DFT results

We ran LDA on rock-salt indium nitride and found that its G_Hill is 110.8 GPa, its Young's modulus (Voigt–Reuss–Hill average) is 279.2 GPa, its elastic modulus C11 is 309.5 GPa, its elastic modulus C12 is 136.1 GPa and its elastic modulus C44 is 130.5 GPa.
When WMo3Se2Te6 (Pm) (-1% biaxial strain in the (001) plane) is calculated with HSE06@PBE, the theoretical minimum direct band gap is 1.287 eV.
We ran r2SCAN on tetragonal Br4CCa4 (I4/mmm) and found that its average volume per atom is 25 Å^3/atom.
When tetragonal intermetallic Li2Gd2FeGa8 (I4/mmm) is calculated with PBE+U, the max. atomic spin moment ms is 6.940 μ_B.
We ran r2SCAN on monoclinic hafnium tantalum carbide HfTa2C3 (C2/m) and found that its theoretical E_gap is 0.0 eV.
We ran PBE on orthorhombic ruthenium oxide Ru3O8 (Cmmm) and found that its crystal density is 5.840 g/cc, its average distance from each atom to its closest neighbor is 1.891 Å, its unit-cell edge length a is 6.264 Å, its b lattice parameter is 10.61 Å, its c-axis lattice parameter is 3.688 Å and its mean radius of the first coordination shell around the ruthenium site is 1.969 Å.
When 4H-germanium (P63/mmc) is calculated with Tersoff (force field), the G_Hill is 58.07 GPa, the Young's modulus (Voigt–Reuss–Hill average) is 138.8 GPa, the elastic modulus C11 is 156.7 GPa, the elastic modulus C12 is 39.43 GPa, the elastic modulus C13 is 31.25 GPa and the elastic modulus C33 is 164.9 GPa. Experimentally, Ge (Fd-3m) has a shear modulus of 55.7 GPa (isotropic average) and a Young's modulus of 130 GPa.
When monoclinic O4SiSn (P2) (-4.5% uniaxial deformation along [010], cell otherwise fixed) is calculated with PBE0@PBE, the theoretical minimum direct band gap is 4.718 eV.
We ran PBEsol on Mg3SeTe2 (P3m1) and found that its bulk modulus K is 39 GPa.
We ran SevenNet-l3i5 (machine-learned potential) on monoclinic hafnium tantalum oxide HfTa3O8 (C2/m) and found that its bulk modulus K is 239 GPa.
When orthorhombic magnesium zinc oxide MgZn3O4 (Amm2) (ε_[100] = +2%, uniaxial) is calculated with rigid-ion Morse (force field), the average volume per atom is 12 Å^3/atom.
When trigonal Ge4PbSn (P3m1) is calculated with PBE, the average volume per atom is 30 Å^3/atom.
We ran PBE+D3 on rhombohedral ClCs2F (R-3m) (+2.4% isotropic strain within the (0001) plane) and found that its average volume per atom is 37 Å^3/atom.
We ran SevenNet-0+D3(BJ) (machine-learned potential) on cubic sodium arsenide (Na3As) (Fm-3m) (ε_[110] = -1.5%, uniaxial) and found that its E_strain is 0.305 meV per atom and its uniaxial normal stress (compression negative) is -0.301 GPa.
We ran r2SCAN on Al2O3 (R-3) and found that its harmonic mean of the directional hole effective masses is 2.042 m₀.
We ran PET-MAD-S 1.6 (machine-learned potential) on tetragonal intermetallic Ag2CuAl (I-4m2) and found that its G_Hill is 22.57 GPa, its Young's modulus (Voigt–Reuss–Hill average) is 63.15 GPa, its elastic modulus C11 is 110.3 GPa, its elastic modulus C12 is 105.0 GPa, its elastic modulus C13 is 94.98 GPa and its elastic modulus C33 is 129.5 GPa.